First-principles data

| compound | symmetry | theory | result |
|---|---|---|---|
| ordered GdI<sub>0.5</sub>Cl<sub>2.5</sub> | Pm, #6 | r²SCAN+rVV10 | 5d-projected electron count per Gd site in the occupied bands 1.6; 4f-projected electron count per Gd site in the occupied bands 7.1; Gd 4f-band center vs. VBM (occupied states) -4.54 eV; 5p-projected electron count per I site in the occupied bands 5.2; I 5p-band center vs. VBM (occupied states) -0.92 eV; 3p-projected electron count per Cl site in the occupied bands 5.4 |
| Fe<sub>3</sub>Pd | P4/mmm, #123 | r2SCAN meta-GGA | mean interband ε″ (800–2500 nm) 34 |
| Ho<sub>7</sub>PtI<sub>12</sub> | R-3, #148 | r²SCAN+rVV10 | in-plane electron effective mass m*<sub>ab</sub> 1.0 m0; electron effective mass along c 0.82 m0 |
| RbTaMoO<sub>6</sub> | Imma, #74 | r2SCAN meta-GGA | formation energy relative to the convex hull 31 meV/atom; energy of cohesion 6.05 eV per atom; crystallographic density D<sub>x</sub> 5.49 g/cm3; energy of formation including the spin-orbit interaction -2.557 eV per atom |